First-principles data

HgAsP (C2, No. 5), -1.2% uniaxial strain along [010] / PBEsol (remark: doubtful) / strain energy: 1.051 meV atom⁻¹
Th4N2Bi2SO (C222, No. 21) / r²SCAN / volume per atom: 23 Å3/atom
MgPtGa (I4mm, No. 107) / PET-OMat-S (machine-learned potential) / volume per atom: 16 Å3/atom
ScAl6GaN8 (P3m1, No. 156), +1.2% uniaxial strain along [0001] / PBEsol / median photon energy hν for optical transitions: 7.703 eV / strain energy: 1.369 meV atom⁻¹ / axial stress under uniaxial loading (tensile positive): 3.476 GPa